Simulation summary

Al vacancy near the interface of Si3N4 on polar Al0.25Ga0.75N surfaces, 5.8 Å deep in Al0.25Ga0.75N, measured from interface 1 (metal-polar (0001) face of Al0.25Ga0.75N against Si3N4), 4 N neighbours; hybrid DFT (HSE06) (remark: one site in one model; not converged with the cell's size; this method missed its lab check); effective correlation energy U_eff at charge state -2 0.51 eV
alpha-GaN, Na on the Ga site, charge -1, Cs but nearly C3v symmetry, atom: the defect's Na, with 4 N as neighbours; DFT (r2SCAN) (remark: a nearby empty level may soften the modes too much); ωE (stiffest axis, all other atoms clamped) 320 1/cm; Einstein wavenumber along the intermediate principal axis (all other atoms fixed) 307 1/cm; lowest vibrational wavenumber from the single-atom partial Hessian (all other atoms frozen) 292 1/cm
Si vacancy with added H near the interface of HfO2/SiO2 on Si(001), in the silicon, 3.0 Å away from interface 1 with SiO2, top (001) face; DFT (r2SCAN) (remark: one site in one model; a nearby site is lower; a lower state of another sort isn't counted; not checked against measurements); H binding energy at fixed charge state q = +1 (free-atom reference, positive = bound) 3.32 eV; H binding energy at fixed charge state q = 0 (free-atom reference, positive = bound) 3.35 eV; H binding energy at fixed charge state q = -1 (free-atom reference, positive = bound) 3.17 eV; H binding energy with respect to the isolated atom, Fermi energy at the valence-band edge of Si (positive if binding is favourable) 3.32 eV; E_bind (isolated H atom reference, EF = EV + Eg/2 of Si, > 0 if bound) 3.32 eV
the reaction SiH2I2* → SiHI2* + H* on Si-terminated TaSi2(10-12) precovered with 17.7 Ta per nm², 1.53 nm² cell; r²SCAN+rVV10//rev-vdW-DF2 (remark: the same calculation in rev-vdW-DF2 missed its lab check on clean surfaces' barriers; the layer has a lower arrangement that the search missed; the surface itself rearranges; only an estimate, as no saddle converged; a reactant or product has no intact minimum; the clean surface's value is doubtful; it binds differently on the clean surface); transition-state destabilization relative to the clean surface, both energies referenced to the gas (positive = less stable) 0.07 eV
monoclinic Ga2O3, complex of Fe on the Ga site and S on the O site, charge 0, spin 5/2, on the O site with 3 Ga at a mean 1.91 Å and the Ga site with 6 O at a mean 2.00 Å, about C1 symmetry, nucleus: S with 2 Ga at 2.18 to 2.28 Å and 1 Fe at 2.31 Å, part of the defect, 2.31 Å from the atom with the most spin; r²SCAN on HSE06 geometries; quadrupole coupling constant (QCC) eQV_zz/h for sulfur-33 -7.86 MHz; site spin magnetisation (Voronoi-cell integration) 0.154 electrons
tetragonal HfSiO4 in I4_1/amd, complex of F on the O site and a Si antisite on the Hf site, charge +2, spin 1/2, about C1 symmetry, nucleus: F with 1 Si at 1.64 Å and 1 Hf at 2.47 Å, part of the defect, 2.82 Å from the atom with the most spin; hybrid DFT (HSE06); site spin magnetisation (Voronoi-cell integration) -0.001 electrons
shorted thin-film capacitor of wurtzite-structured Zn0.67Mg0.33O(0001) with Ni-terminated NiAl(001) as top and bottom electrodes, 8-cation-layer monodomain film, minority cations ordered in zigzag chains, sharp interfaces, CsCl-structure NiAl electrodes strained to the film lattice; r²SCAN+rVV10 (remark: not checked against measurements; a band edge is near the Fermi level in r2SCAN+rVV10, so carriers may spill into the film); internal electric field along the film normal (positive along the polarization) 2.5 MV/cm
HfZrO4 in Pc, complex of Ta on the Hf site and a H interstitial defect, polar orthorhombic phase, Hf and Zr in alternate (001) planes, charge +1, spin 1/2, about C1 symmetry, nucleus: Zr with 7 O at 2.04 to 2.25 Å, 3.46 Å from the atom with the most spin; PBEsol on HSE06 geometries (remark: this charge is never the stable one); site spin magnetisation (Voronoi-cell integration) 0.021 electrons